We ran r2SCAN+rVV10 on perovskite SrTiO3 with 6 Ba for Sr and 6 Zr for Ti in 8 formula units (one quasi-random cell, stress-free) (remark: not checked against measurements) and found that its formation energy relative to 0.25 perovskite SrTiO3 + 0.75 perovskite BaZrO3 is 121.1 meV per formula unit.